First-principles data

bare α-quartz SiO2(0001), closed by siloxane bridges, band of the Si-O stretch of O bonded to Hf and Si (mixed with the motion of the slab's own bonds; one mode per cell) at the reacting site after the step HfCl4 → HfCl3* + Cl*, 1.4 nm² supercell by rev-vdW-DF2 (remark: not checked against measurements; the product may have lower forms) -> surface-normal component of the infrared intensity per cell 200 km/mol
otherwise hydrogen-saturated 2×1 silicon (001) surface, band of the antisymmetric Si-H stretch of SiH3 bonded to Ge (4 modes per cell) at the reacting site after the step Si2H6(g) → SiH3* + SiH3* (at the two atoms of one dimer (bare Ge and bare Ge)), 2.4 nm² supercell by DFT-PBEsol (remark: not checked against measurements; the product may have lower forms) -> surface-normal component of the infrared intensity per cell 11 km/mol